DFT results

Calculations on a surface In atom (bonded to 5 O, and to Cl of the adsorbate; 1.0 Å below the adsorbate-free surface's top heavy atom; one of 2 alike) beside the adsorbed product of the step HfCl4 → HfCl3* + Cl* on uncovered (111) face of In₂O₃ in its bixbyite form (0.56 nm⁻² coverage) with r²SCAN on r²SCAN+rVV10 geometries (remark: the product may have lower forms) yield a Bader charge of In (ground state) of 1.88 e, a Bader charge of In (with the core hole, counting its charge) of 2.31 e and a range of the initial-state In 3d5/2 shifts over the like atoms (highest less lowest) of 0.18 eV.

With r2SCAN meta-GGA, we obtain for a gallium atom occupying a phosphorus lattice site (GaP) in zinc-blende indium phosphide (charge -2, atom: In with 1 Ga at 2.50 Å and 3 P at 2.60 Å, 2.5 Å from the defect) a Bader charge of In (ground state) of 0.56 e and a change in the Bader charge of In (from the perfect crystal) of -0.28 e.

Calculations on isolated In atom on substrate-free 1H-WSe₂ single layer with a through-thickness Se divacancy, one Se atom missing from each face at the same lateral site (adatom at its binding site) with r²SCAN+rVV10 yield a Bader charge of In of 0.48 e, a Hirshfeld moment of In of 0.02 μB, a net spin moment of 1 μB and a shortest In-W distance of 3.29 Å.

With r2SCAN meta-GGA, we obtain for an oxygen–hydrogen defect pair (Oᵢ–Hᵢ) in IGZO in P2/m (host with row-type Ga–Zn order, defect in charge state q = -1) a Bader charge of In (mean over 3 atoms 3.0 Å from the defect's centre) of 1.92 e, a Bader charge of O (one atom 3.4 Å from the defect's centre) of -1.31 e, a Bader charge of O (one atom 3.5 Å from the defect's centre) of -1.31 e, a Bader charge of O (one atom 5.0 Å from the defect's centre) of -1.32 e and a Bader charge of O (mean over 2 atoms 5.1 Å from the defect's centre) of -1.31 e.

Calculations on an In atom (in CH4InO; bonded to O and C, and to 2 O of the surface) of the adsorbed product of the step O-InMe2* + H2O → O-InMe(OH)* + CH4 (earlier: InMe3 binds at O-H and loses Me as CH4) on α-cristobalite SiO₂ (101) with silanol number αOH = 4.9 nm⁻² (single silanols) (0.61 nm⁻² coverage) with r²SCAN on r²SCAN+rVV10 geometries (remark: the product may have lower forms) yield a Bader charge of In (ground state) of 1.65 e, a Bader charge of In (with the core hole, counting its charge) of 2.10 e and an adsorbate's gain of Bader electrons with the core hole (which overstates the charge transfer) of 0.22.

With r²SCAN (VASP), we obtain for In on Ge's site at the intrinsic stacking fault on (111) in Ge in Fd-3m (charge 0, with its carrier, as in a heavily doped crystal) a Bader charge of In (on the site nearest the fault plane) of 0.4 e, a shortest In-Ge distance (on the site nearest the fault plane) of 2.570 Å, a displacement of In off its site (on the site nearest the fault plane) of 0.02 Å, a Bader charge of In (far from the fault) of 0.4 e, a shortest In-Ge distance (far from the fault) of 2.563 Å and a displacement of In off its site (far from the fault) of 0.00 Å.

With r2SCAN meta-GGA, we obtain for interstitial In in organosilicate glass (SiCOH) with a CH3/Si ratio of 2/3 (charge q = +1, average of all cells) (remark: the glass is a bond-switching model) a Bader charge of In (at the transition state of migration) of 0.88 e, a net spin moment (at the transition state of migration) of 0 μB, a distance from In to its nearest atom (at the transition state of migration) of 2.46 Å and a strain energy of the glass (at the transition state of migration) of 0.57 eV.

With r²SCAN on r²SCAN+rVV10 geometries, we obtain for an In atom (bonded to 3 C, and to O of the surface) of intact adsorbed InMe3 on Mo(110)-(2×1) with 0.5 ML of O in threefold hollow sites (0.89 nm⁻² coverage) (remark: at best metastable, as a reacted form is lower) a Bader charge of In (ground state) of 1.27 e, a Bader charge of In (with the core hole, counting its charge) of 1.61 e and an adsorbate's gain of Bader electrons with the core hole (which overstates the charge transfer) of 0.33.

Calculations on vacancy-mediated indium diffusion in nickel monosilicide in Pnma (replacing silicon, paired with a silicon vacancy, b the shortest and c the longest axis) with r2SCAN meta-GGA yield a Bader charge of In (in the lowest state) of 0.60 e, a magnetic moment of In (in the lowest state) of 0.0 μB, a relaxation volume (in the lowest state) of 3.4 Å³, a shortest In-Ni distance (in the lowest state) of 2.42 Å and a shortest In-Si distance (in the lowest state) of 2.69 Å.